Simulation summary

Task: estimate the WC result for LuAgSn (P63mc) (on the lattice of ScAgSn).
Answer: near-Fermi-level density of states (DOS, window half-width ≈ 0.2 eV) 0.165 states/eV per atom

Q: What does HSE06 give for rhombohedral CaIrGaMg (R3m, rhombohedral)?
A: The near-Fermi-level density of states (DOS, window half-width ≈ 0.2 eV) is 0.535 states/eV per atom and the average Fermi velocity is 5.081 10⁵ m/s.

Q: What does optB86b-vdW+U give for rhombohedral Ca₂GaAl (R3m, rhombohedral) (on the lattice of Ba2GaAl)?
A: The near-Fermi-level density of states (DOS, window half-width ≈ 0.2 eV) is 0.482 states/eV per atom and the average Fermi velocity is 3.657 10⁵ m/s.

Q: What does r²SCAN give for LaCu2Si3 (P6/mmm)?
A: The near-Fermi-level density of states (DOS, window half-width ≈ 0.2 eV) is 0.284 states/eV per atom, the Voigt–Reuss–Hill shear modulus is 45.04 GPa, the Hill-averaged Young's modulus is 119.2 GPa, the stiffness matrix element C11 is 158.4 GPa, the stiffness matrix element C12 is 93.43 GPa and the stiffness matrix element C13 is 72.82 GPa.